Simulation summary

We ran HSE06 hybrid DFT on Pu (0 1 0) (#70) (9.7 Å thick film) and found that its density of states N(E) averaged over approximately EF ± 0.2 eV is 1.182 states/eV per atom.

When an O(i)× center in Cu1 In1 Mn2 Se4 (#121) (32-atom supercell) is calculated with DFT (PBEsol), the total magnetization of the cell is 0.000 μB and the maximum local spin moment is 4.037 μB.

We ran HSE06 hybrid DFT on Li10CuAgO8 (C2/m) and found that its D_calc is 3.144 g/cm³, its mean nearest-neighbor separation is 1.913 Å, its cell parameter a is 9.316 Å, its unit-cell edge length b is 9.340 Å, its c-axis lattice parameter is 4.636 Å and its β (conventional cell) is 105.1 °.

We ran r2SCAN meta-GGA on scheelite-type UGeO4 and found that its maximum local spin moment is 1.971 μB.

When a Fe(Au) center in A15 V3Au (1 of 8 replaced) is calculated with r2SCAN meta-GGA, the density of states N(E) averaged over approximately EF ± 0.4 eV is 1.260 states/eV per atom.

When an O(N) center in B2 La1 N1 Rh2 (#139) (1 of 5 replaced) is calculated with MS-PBEl, the density of states N(E) averaged over approximately EF ± 0.4 eV is 0.179 states/eV per atom.

When Hg1 S4 Zn3 (11-20) (#156) (5.8 Å thick film) is calculated with HSE06 hybrid DFT, the calculated band gap is 3.09 eV.

We ran HSE06 hybrid DFT on the (11-20) surface of CsFeGaF6 (P312) (8.1 Å film) and found that its mean nearest-neighbor separation is 1.975 Å, its vertical distance between the film's topmost and bottommost nuclei is 7.763 Å and its minimum nearest-neighbour distance is 1.765 Å.

When Al1 Ga2 Pd2 (11-20) (#164) (8.4 Å thick film) is calculated with DFT (PBEsol), the work function Φ is 4.74 eV.

We ran HSE06 hybrid DFT on LiCeSn2 (Cmcm) and found that its density of states N(E) averaged over approximately EF ± 0.2 eV is 0.235 states/eV per atom, its degree of spin polarisation around EF is 3.22 % and its maximum local spin moment is 1.013 μB.

We ran rVV10 on a free-standing 2D crystal of Ca1 Mg1 P2 Se6 (#146) (2 ML) and found that its mh* (harmonic average over directions) is 0.841 m₀.

We ran DFT (PBEsol) on Ge2 Ni2 Zr1 (#139) and found that its formation energy is -0.63 eV/atom.

We ran HSE06 hybrid DFT on Hg1 Se3 Zn2 (0 1 0) (#9) (6.2 Å thick film) and found that its calculated band gap is 2.28 eV.

We ran PET-OMat-S+D3(BJ) (machine-learned potential) on Bi6 S2 Se4 Te3 (#2) and found that its volume per atom is 29.4 Å³/atom.

When ZrNi2Cu (I4/mmm) is calculated with DFT (PBEsol) (remark: without LO-TO splitting), the maximum zone-center phonon frequency (no LO-TO splitting) is 241 1/cm.

When Al6 Ni1 (0001) (#148) (11.2 Å thick film) is calculated with HSE06 hybrid DFT, the work function Φ is 3.93 eV.